{"formula": "the gas-phase reaction Sn(iPr-amd)2 → Sn(iPr-amd) + iPr-amd", "case": "iPr-amd: N,N'-diisopropylacetamidinato", "xc": "a collision-limit estimate on PBE0-D3(BJ)", "remark": "not checked against measurements", "log10 of an upper bound on the high-pressure rate constant in s⁻¹ (200 °C)": -9.5, "log10 of an upper bound on the high-pressure rate constant in s⁻¹ (300 °C)": -3.9, "log10 of an upper bound on the high-pressure rate constant in s⁻¹ (400 °C)": 0.0}
{"formula": "gas-phase reaction CF2Cl2 → CF2Cl + Cl", "xc": "a collision-limit estimate on ωB97M(2)//PBE0-D3(BJ)", "remark": "not checked against measurements", "log10 of an upper bound on the high-pressure rate constant in s⁻¹ (200 °C)": -19.8, "log10 of an upper bound on the high-pressure rate constant in s⁻¹ (300 °C)": -13.3, "log10 of an upper bound on the high-pressure rate constant in s⁻¹ (400 °C)": -8.7}
{"formula": "gas-phase reaction Fe(acac)3 → Fe(acac)2 + acac", "case": "acac: acetylacetonato", "xc": "a collision-limit estimate on ωB97M(2)//PBE0-D3(BJ)", "remark": "not checked against measurements; a ground state's spin is unsure", "log10 of an upper bound on the high-pressure rate constant in s⁻¹ (200 °C)": -2.6, "log10 of an upper bound on the high-pressure rate constant in s⁻¹ (300 °C)": 1.4, "log10 of an upper bound on the high-pressure rate constant in s⁻¹ (400 °C)": 4.2}
{"formula": "the gas-phase reaction [GaMe2(SH)]2 → 2 GaMe2(SH)", "xc": "a collision-limit estimate on r2SCAN-D4//PBE0-D3(BJ)", "remark": "not checked against measurements", "log10 of an upper bound on the high-pressure rate constant in s⁻¹ (200 °C)": 6.8, "log10 of an upper bound on the high-pressure rate constant in s⁻¹ (300 °C)": 9.1, "log10 of an upper bound on the high-pressure rate constant in s⁻¹ (400 °C)": 10.7}
{"formula": "the gas-phase reaction MoF4 → MoF3 + F", "xc": "a collision-limit estimate on ωB97M-V//PBE0-D3(BJ)", "remark": "not checked against measurements", "log10 of an upper bound on the high-pressure rate constant in s⁻¹ (200 °C)": -31.2, "log10 of an upper bound on the high-pressure rate constant in s⁻¹ (300 °C)": -22.8, "log10 of an upper bound on the high-pressure rate constant in s⁻¹ (400 °C)": -16.9}
{"formula": "gas-phase reaction SnI3 → SnI2 + I", "xc": "a collision-limit estimate on PBE0-D3(BJ)", "remark": "not checked against measurements", "log10 of an upper bound on the high-pressure rate constant in s⁻¹ (200 °C)": 4.0, "log10 of an upper bound on the high-pressure rate constant in s⁻¹ (300 °C)": 6.1, "log10 of an upper bound on the high-pressure rate constant in s⁻¹ (400 °C)": 7.7}
{"formula": "gas-phase reaction SiCl3(OH) → SiCl3 + OH", "xc": "a collision-limit estimate on CCSD(T)//PBE0-D3(BJ)", "remark": "not checked against measurements", "log10 of an upper bound on the high-pressure rate constant in s⁻¹ (200 °C)": -41.8, "log10 of an upper bound on the high-pressure rate constant in s⁻¹ (300 °C)": -31.4, "log10 of an upper bound on the high-pressure rate constant in s⁻¹ (400 °C)": -24.2}
{"formula": "gas-phase reaction ReO3(NH2) → ReO3 + NH2", "xc": "a collision-limit estimate on ωB97M-V//PBE0-D3(BJ)", "remark": "not checked against measurements", "log10 of an upper bound on the high-pressure rate constant in s⁻¹ (200 °C)": -23.6, "log10 of an upper bound on the high-pressure rate constant in s⁻¹ (300 °C)": -16.4, "log10 of an upper bound on the high-pressure rate constant in s⁻¹ (400 °C)": -11.3}
{"formula": "gas-phase reaction As(NEt2)3 → As(NEt2)2 + NEt2", "xc": "a collision-limit estimate on r2SCAN-D4//PBE0-D3(BJ)", "remark": "not checked against measurements", "log10 of an upper bound on the high-pressure rate constant in s⁻¹ (200 °C)": -0.8, "log10 of an upper bound on the high-pressure rate constant in s⁻¹ (300 °C)": 3.0, "log10 of an upper bound on the high-pressure rate constant in s⁻¹ (400 °C)": 5.6}
{"formula": "gas-phase reaction [W(OEt)5]2 → 2 W(OEt)5", "xc": "a collision-limit estimate on ωB97M(2)//PBE0-D3(BJ)", "remark": "not checked against measurements; a ground state's spin is unsure", "log10 of an upper bound on the high-pressure rate constant in s⁻¹ (200 °C)": 3.3, "log10 of an upper bound on the high-pressure rate constant in s⁻¹ (300 °C)": 6.5, "log10 of an upper bound on the high-pressure rate constant in s⁻¹ (400 °C)": 8.7}
{"formula": "gas-phase reaction Y(iBu)3 → Y(iBu)2 + iBu", "xc": "a collision-limit estimate on r2SCAN-D4//PBE0-D3(BJ)", "remark": "not checked against measurements", "log10 of an upper bound on the high-pressure rate constant in s⁻¹ (200 °C)": -8.7, "log10 of an upper bound on the high-pressure rate constant in s⁻¹ (300 °C)": -3.5, "log10 of an upper bound on the high-pressure rate constant in s⁻¹ (400 °C)": 0.1}
{"formula": "gas-phase reaction AlHF2 → AlF2 + H", "xc": "a collision-limit estimate on ωB97M(2)//PBE0-D3(BJ)", "remark": "not checked against measurements", "log10 of an upper bound on the high-pressure rate constant in s⁻¹ (200 °C)": -22.6, "log10 of an upper bound on the high-pressure rate constant in s⁻¹ (300 °C)": -15.7, "log10 of an upper bound on the high-pressure rate constant in s⁻¹ (400 °C)": -10.9}
{"formula": "gas-phase reaction SiH3(CF3) → SiH2(CF3) + H", "xc": "a collision-limit estimate on CCSD(T)//PBE0-D3(BJ)", "remark": "not checked against measurements", "log10 of an upper bound on the high-pressure rate constant in s⁻¹ (200 °C)": -25.7, "log10 of an upper bound on the high-pressure rate constant in s⁻¹ (300 °C)": -18.2, "log10 of an upper bound on the high-pressure rate constant in s⁻¹ (400 °C)": -12.9}
{"formula": "gas-phase reaction [Ga(NMe2)3]2 → 2 Ga(NMe2)3", "xc": "a collision-limit estimate on PBE0-D3(BJ)", "remark": "not checked against measurements", "log10 of an upper bound on the high-pressure rate constant in s⁻¹ (200 °C)": 3.3, "log10 of an upper bound on the high-pressure rate constant in s⁻¹ (300 °C)": 6.3, "log10 of an upper bound on the high-pressure rate constant in s⁻¹ (400 °C)": 8.3}
{"formula": "the gas-phase reaction P(SiH3)Cl2 → PCl2 + SiH3", "xc": "a collision-limit estimate on ωB97M-V//PBE0-D3(BJ)", "remark": "not checked against measurements", "log10 of an upper bound on the high-pressure rate constant in s⁻¹ (200 °C)": -10.3, "log10 of an upper bound on the high-pressure rate constant in s⁻¹ (300 °C)": -5.3, "log10 of an upper bound on the high-pressure rate constant in s⁻¹ (400 °C)": -1.9}
{"formula": "gas-phase reaction Si(SiH3)(OMe)3 → Si(SiH3)(OMe)2 + OMe", "xc": "a collision-limit estimate on r2SCAN-D4//PBE0-D3(BJ)", "remark": "not checked against measurements", "log10 of an upper bound on the high-pressure rate constant in s⁻¹ (200 °C)": -30.9, "log10 of an upper bound on the high-pressure rate constant in s⁻¹ (300 °C)": -22.1, "log10 of an upper bound on the high-pressure rate constant in s⁻¹ (400 °C)": -15.9}
{"formula": "gas-phase reaction Ta(OH)4 → Ta(OH)3 + OH", "xc": "a collision-limit estimate on PBE0-D3(BJ)", "remark": "not checked against measurements", "log10 of an upper bound on the high-pressure rate constant in s⁻¹ (200 °C)": -30.3, "log10 of an upper bound on the high-pressure rate constant in s⁻¹ (300 °C)": -22.0, "log10 of an upper bound on the high-pressure rate constant in s⁻¹ (400 °C)": -16.2}
{"formula": "gas-phase reaction Ga(NEt2) → Ga + NEt2", "xc": "a collision-limit estimate on ωB97M(2)//PBE0-D3(BJ)", "remark": "not checked against measurements", "log10 of an upper bound on the high-pressure rate constant in s⁻¹ (200 °C)": -17.0, "log10 of an upper bound on the high-pressure rate constant in s⁻¹ (300 °C)": -11.1, "log10 of an upper bound on the high-pressure rate constant in s⁻¹ (400 °C)": -7.0}
{"formula": "gas-phase reaction [GaMe2Cl]2 → 2 GaMe2Cl", "xc": "a collision-limit estimate on ωB97M-V//PBE0-D3(BJ)", "remark": "not checked against measurements", "log10 of an upper bound on the high-pressure rate constant in s⁻¹ (200 °C)": 7.0, "log10 of an upper bound on the high-pressure rate constant in s⁻¹ (300 °C)": 9.0, "log10 of an upper bound on the high-pressure rate constant in s⁻¹ (400 °C)": 10.4}
{"formula": "gas-phase reaction Ga(OMe) → Ga + OMe", "xc": "a collision-limit estimate on PBE0-D3(BJ)", "remark": "not checked against measurements", "log10 of an upper bound on the high-pressure rate constant in s⁻¹ (200 °C)": -26.0, "log10 of an upper bound on the high-pressure rate constant in s⁻¹ (300 °C)": -18.6, "log10 of an upper bound on the high-pressure rate constant in s⁻¹ (400 °C)": -13.5}
{"formula": "gas-phase reaction ReI2 → ReI + I", "xc": "a collision-limit estimate on ωB97M(2)//PBE0-D3(BJ)", "remark": "not checked against measurements; a ground state's spin is unsure", "log10 of an upper bound on the high-pressure rate constant in s⁻¹ (200 °C)": -19.4, "log10 of an upper bound on the high-pressure rate constant in s⁻¹ (300 °C)": -13.1, "log10 of an upper bound on the high-pressure rate constant in s⁻¹ (400 °C)": -8.7}
{"formula": "gas-phase reaction SiF4 → SiF3 + F", "xc": "a collision-limit estimate on ωB97M-V//PBE0-D3(BJ)", "remark": "not checked against measurements", "log10 of an upper bound on the high-pressure rate constant in s⁻¹ (200 °C)": -56.9, "log10 of an upper bound on the high-pressure rate constant in s⁻¹ (300 °C)": -43.8, "log10 of an upper bound on the high-pressure rate constant in s⁻¹ (400 °C)": -34.6}
{"formula": "gas-phase reaction Ir(EtCp)(CO)2 → Ir(CO)2 + EtCp", "xc": "a collision-limit estimate on r2SCAN-D4//PBE0-D3(BJ)", "remark": "not checked against measurements; spin-orbit coupling is treated only roughly", "log10 of an upper bound on the high-pressure rate constant in s⁻¹ (200 °C)": -22.6, "log10 of an upper bound on the high-pressure rate constant in s⁻¹ (300 °C)": -15.2, "log10 of an upper bound on the high-pressure rate constant in s⁻¹ (400 °C)": -10.1}
{"formula": "the gas-phase reaction InF3(NHMe2) → InF3 + HNMe2", "xc": "a collision-limit estimate on CCSD(T)//PBE0-D3(BJ)", "remark": "not checked against measurements", "log10 of an upper bound on the high-pressure rate constant in s⁻¹ (200 °C)": -0.3, "log10 of an upper bound on the high-pressure rate constant in s⁻¹ (300 °C)": 2.9, "log10 of an upper bound on the high-pressure rate constant in s⁻¹ (400 °C)": 5.2}